Simulation summary

Calculations on an O atom (neighbours Ga at 1.85 Å (which has 3 O), Zn at 2.02 Å (4 O), In at 2.20 Å (5 O), Zn at 2.29 Å (4 O); 2.61 Å from the defect) at an O vacancy (charge +1; the missing O was bonded to 1 In, 1 Ga and 1 Zn; nearest metals Ga at 1.9 Å, Zn at 2.3 Å, In at 2.5 Å, Zn at 3.2 Å and In at 3.4 Å) in amorphous InGaZnO₄ (a-InGaZnO₄) with LAK on r²SCAN geometries (remark: not checked against measurements; a learned potential made the glass; it may ionize in a larger cell; this form is never the stable one in HSE06) yield an isotropic ¹⁷O hyperfine coupling of -77.0 MHz, a principal ¹⁷O hyperfine value (smallest in size) of -68.0 MHz, a principal ¹⁷O hyperfine value (middle in size) of -68.0 MHz and a principal ¹⁷O hyperfine value (largest in size) of -96.0 MHz.